{"formula": "beta-Si3N4", "case": "Mg_i defect, defect charge +2, conc. 1E20 cm-3, w/o free-carrier scattering, directional avg.", "xc": "r2SCAN + T-matrix and Boltzmann transport", "remark": "this method missed its lab check on dopants that give free carriers; the defect's scattering is probably a little low; this method makes the pure crystal's conductivity far too high; rough, as an atom is too loosely held to be harmonic", "increase in inverse thermal conductivity at 300 K [m K/kW]": 2.0}